VNbO5 (C2/m) was studied in DFT-r2SCAN, where its formation energy from the elements equals -2.66 eV/atom.

Within DFT-PBEsol, a (100)-oriented PdCu5 surface (C2/m) (thickness t = 6.3 Å) is found to have a density of states within about 0.2 eV of the Fermi energy of 0.416 states/eV per atom.

ZrGe (Pnma) was studied in DFT-PBE (remark: doubtful), where its density of states within about 0.2 eV of the Fermi energy equals 0.231 states/eV per atom.

Cs2CdCl2F2 (I4/mmm) was studied in PBE+D3(BJ), where its electron effective mass equals 0.53 m_0.

Within DFT-PBEsol, a (010)-oriented Co2AgCu surface (Cm) (thickness t = 7.7 Å) is found to have a surface energy γ of 1.86 J m⁻².

Within DFT-PBE, a neutral N vacancy (site 3 of 6) in InGaAl4N6 (Cm) (36-atom cell) is found to have a calculated widest band gap in the vicinity of the Fermi level of 2.214 eV and a calculated E_LUMO − E_HOMO of 0.000 eV.

Within DFT-PBEsol, a Se dopant on a Te site (Se(Te)) in Zr6FeTe2 (P31m) (1-in-6 replacement) is found to have a ΔE_sub of -0.59 eV.

Within DFT-PBEsol, a neutral Cd self-interstitial (Cd(i)) in Cd3SSe2 (I-4m2) (supercell of 30 atoms) (remark: doubtful) is found to have a calculated widest band gap in the vicinity of the Fermi level of 0.413 eV.

Within DFT-PBEsol, a (001)-oriented body-centered cubic Mo surface (thickness t = 7.8 Å) is found to have an average nearest-neighbour interatomic distance of 2.635 Å, a film thickness t from the outermost nuclear positions of 5.964 Å and a shortest interatomic distance d_min of 2.611 Å.

Within DFT-PBEsol, CdMgAl4O8 (F-43m) is found to have an electron effective mass of 0.34 m_0.

a (001)-oriented orthorhombic ZnAs surface (thickness t = 11.5 Å) was studied in BLYP+D3, where its electron affinity equals 3.73 eV.

Within r²SCAN+SOC, Zr3Te2S (R32) (remark: doubtful: it includes the strain energy of another functional's geometry) is found to have a formation energy from the elements of -1.20 eV/atom.